formula, symmetry, system, theory, remark, formation energy [eV per atom]
ScYAl2O6 (scandium yttrium aluminum oxide), P-3m1, -, PBEsol, -, -3.35
NbTa3Si4 (niobium tantalum silicide), Pmm2, -, PET-OMat-S (machine-learned potential), -, -0.30
Pb3HfZr2S9 (lead hafnium zirconium sulfide), Cmmm, -, PBE, doubtful: it includes the strain energy of another functional's geometry, -1.01
ScInGa2O6, Cm, -, SevenNet-l3i5 (machine-learned potential), -, -2.11
Co3Te4 (cobalt telluride), Fd-3m, -, MACE-MPA-0 (machine-learned potential), -, -0.16
W2NiPt intermetallic, Pmm2, -, r²SCAN, -, -0.05
LiCu2P2 (lithium copper phosphide), I4/mmm, -, TPSS, doubtful: it includes the strain energy of another functional's geometry, -0.28
InAgO (indium silver oxide), P-42m, -, r²SCAN, -, -0.30
TlAlH4 (thallium aluminum hydride), C2/c, -, r²SCAN, doubtful: it includes the strain energy of another functional's geometry, 0.05
KNbO2S, P4mm, -, PBEsol, -, -2.02
In4GaBSb6, Cm, -, rSCAN, doubtful: it includes the strain energy of another functional's geometry, -0.02
CaNi9Ag2 intermetallic, P63/mmc, -, PBE, -, 0.02
Ta5VN3 (tantalum vanadium nitride), Cm, -, SCAN, doubtful: it includes the strain energy of another functional's geometry, -0.97
Sn2SSe3, -, nanosheet, PBE, -, -0.34
CSi2, Cm, -, PET-MAD-S 1.6 (machine-learned potential), -, 0.21
double perovskite Ba2ScNbO6, Fm-3m, -, SevenNet-0+D3(BJ) (machine-learned potential), -, -3.20
VCrCSi, R3m, -, PET-OMat-S (machine-learned potential), -, -0.32
CoCd intermetallic, P-6m2, -, MACE-MPA-0 (machine-learned potential), -, 0.42
Ag3In3PbSb, Pm, -, LAK, doubtful: it includes the strain energy of another functional's geometry, 0.10
NbSiAs, P4/nmm, -, r²SCAN, -, -0.65
PbHg5Se6 (lead mercury selenide), P3m1, -, PW91, doubtful: it includes the strain energy of another functional's geometry, -0.25
Ni3Cd3Te4 (nickel cadmium telluride), Pm, -, r2SCAN+rVV10, doubtful: it includes the strain energy of another functional's geometry, -0.15
Ni6InSn intermetallic, P4/mmm, -, revPBE, -, -0.05
PbSi5Ge6, Cm, -, PBEsol, -, 0.10
GaNbC2, P63mc, -, PBEsol, -, 0.37
AgGeF6, P-1, -, r²SCAN, doubtful: it includes the strain energy of another functional's geometry, -2.11
HgFI, P-4m2, -, SevenNet-l3i5+D3(BJ) (machine-learned potential), -, -0.96
CuCoNi intermetallic, I4mm, -, PBEsol, -, 0.06
Ti4AlC2Sn, P-6m2, -, PBEsol, -, -0.79
Tl4MnFe3O8, C2/m, -, PBE+U, -, -1.34
W3NbS8, P-6m2, -, r²SCAN, doubtful: it includes the strain energy of another functional's geometry, -0.96
AgIn3O2 (silver indium oxide), R-3m, -, MACE-MPA-0 (machine-learned potential), -, -0.46